First-principles data

r2SCAN meta-GGA predicts that a (010)-oriented LiCaGaN2 surface in P2_1/c (t_film = 3.4 Å) has a calculated band gap of 1.7 eV.
DFT (PBEsol) predicts that Ta2GeO6 in Cc has a calculated widest gap near the Fermi level of 2.366 eV and a calculated gap between filled and empty levels of 2.366 eV.
HSE06 hybrid DFT predicts that a (101)-oriented BaScAs surface in P4/nmm (t_film = 11.9 Å) has a work function of 2.3 eV.
HSE06 hybrid DFT gives a neutral Se-on-Te antisite (site 3 of 3) in Pt4S2Se3Te3 in Pm (24-atom cell) a density of states within about 0.4 eV of the Fermi level of 0.194 states/eV per atom.
r2SCAN meta-GGA gives the (11-20) surface of FrLuSe2 in R-3m (8.2 Å film) a surface energy of 0.4 J/m2.
DFT (PBEsol) gives a (111)-oriented Rh6Al2B surface in Fm-3m (t_film = 18.0 Å) a surface energy of 2.2 J/m2.
DFT (PBEsol) predicts that Hf2TiGa2 in P4/mbm has a density of states within about 0.2 eV of the Fermi level of 1.083 states/eV per atom, a spin polarisation near the Fermi level of -4.64 %, a shear modulus (Hill average) of 82.35 GPa, a Young's modulus (Hill average) of 204.3 GPa, an elastic constant C11 of 233.3 GPa and an elastic constant C12 of 71.93 GPa.
optB88-vdW predicts that CuSn2 in Fm-3m (remark: doubtful) has a density of states within about 0.4 eV of the Fermi level of 0.470 states/eV per atom.
optB88-vdW gives a (010)-oriented ZrTiN2 surface in C2/m (t_film = 6.2 Å) a calculated band gap of 0.0 eV.
HSE03 predicts that the (100) surface of CaFeO2Cl in C2/m (18.7 Å film) (remark: not the ground state) has a largest spin moment on one atom of 4.048 μB.
r2SCAN meta-GGA predicts that CaMgLa4Se6 in P2/m has a density of states within about 0.4 eV of the Fermi level of 0.384 states/eV per atom.
DFT (PBEsol) predicts that a neutral P-site vacancy (V_P) (site 5 of 7) in In2Ga4BP7 in Cm (28-atom supercell) (remark: doubtful: it relaxed to a cell whose proportions differ from the given one's by over 8%) has a calculated gap between filled and empty levels of 0.000 eV.
PET-OMAD-S (machine-learned potential) gives a (100)-oriented W6Mo surface in C2/m (t_film = 9.0 Å) a surface energy of 3.7 J/m2.
r²SCAN+SOC gives Rh-site As (As_Rh) in A15 Nb3Rh (sublattice concentration 1/8) a density of states within about 0.4 eV of the Fermi level of 0.800 states/eV per atom.
r²SCAN+SOC predicts that a (010)-oriented Cd3Zn2SeTe4 surface in Imm2 (t_film = 8.8 Å) (remark: doubtful: it includes the strain energy of another functional's geometry) has a surface energy of 0.3 J/m2.
MACE-MPA-0 (machine-learned potential) gives a (11-20)-oriented Ir3Ni surface in P-6m2 (t_film = 6.7 Å) a surface energy of 2.6 J/m2.
DFT (PBEsol) gives Mn3Ir in Pm-3m (remark: doubtful) a mean Fermi velocity of 3.328 10⁵ m/s.
PBEsol+DMFT gives Cu-site Fe (Fe_Cu) in Hf4CuZn in P4/mmm (sublattice concentration 1/4) a largest lasting moment of a d shell in the paramagnet of 0.605 μB and a largest instantaneous moment of a d shell of 1.795 μB.
HSE06 hybrid DFT gives MgMnAu2 in P4/mmm (remark: doubtful: it includes the strain energy of another functional's geometry) an energy of formation of -0.5 eV/atom.
BEEF-vdW predicts that Ca3YPt4 in I4/mmm has a density of states within about 0.4 eV of the Fermi level of 0.311 states/eV per atom.
SevenNet-0 (machine-learned potential) gives Hg2Zn3Se5 in Imm2 an energy of formation of -0.5 eV/atom.
r2SCAN meta-GGA gives Rb2LiCdF6 in Fm-3m a calculated band gap of 0.0 eV.
HSEsol predicts that Ti4SnTe8 in F-43m has a net moment of 0.2 μB/atom.
DFT-LDA predicts that Li-site Pb (Pb_Li) in LiCuAl2Se4 in I-4 (sublattice concentration 1/8) (remark: doubtful: it includes the strain energy of another functional's geometry) has a substitution energy of 4.0 eV.